- Ni12PtFe2Mn [I4/mmm], neutral iron vacancy (V_Fe), 32-atom cell: r2SCAN density of states within about 0.4 eV of the Fermi energy 0.777 states/eV per atom, spin polarisation in the vicinity of the Fermi level -60.07 %, total spin moment ms of the cell 34.61 Bohr magnetons, largest on-site spin moment 3.806 Bohr magnetons
- AuNiTe4 [P2/m], neutral hydrogen at an interstitial site (H_i), 24-atom cell: HSE06 density of states within about 0.4 eV of the Fermi energy 0.380 states/eV per atom
- Zn5LiCu8 [C2/m]: PBEsol density of states within about 0.4 eV of the Fermi energy 0.270 states/eV per atom, Voigt–Reuss–Hill shear modulus 42.60 GPa, Hill Young's modulus EH 115.1 GPa, maximum zone-centre phonon frequency ω_max of the modelled cell 434.5 cm⁻¹, mixing energy relative to Cu4Zn3 and Cu4Li3 in the Immm structure -19.80 meV/atom, Poisson's ratio (Voigt–Reuss–Hill average) 0.351
- Ga2Ni2LaMg [P-3m1], neutral gallium vacancy (V_Ga), 24-atom cell: HSE06 density of states within about 0.4 eV of the Fermi energy 0.499 states/eV per atom
- Cu2Pt9Ti [P4/mmm]: r2SCAN+SOC density of states within about 0.4 eV of the Fermi energy 0.840 states/eV per atom
- Pt4UB [P6/mmm]: AM05 density of states within about 0.4 eV of the Fermi energy 1.503 states/eV per atom, spin polarisation in the vicinity of the Fermi level 76.09 %, largest on-site spin moment 2.110 Bohr magnetons
- Rh5Y2As2 [P4/mmm]: PBEsol density of states within about 0.4 eV of the Fermi energy 0.552 states/eV per atom
- Co2Fe2Mo [P-1]: r2SCAN density of states within about 0.4 eV of the Fermi energy 0.717 states/eV per atom, spin polarisation in the vicinity of the Fermi level -19.95 %, Voigt–Reuss–Hill shear modulus 88.63 GPa, Hill Young's modulus EH 231.5 GPa, largest on-site spin moment 2.825 Bohr magnetons, Poisson's ratio (Voigt–Reuss–Hill average) 0.306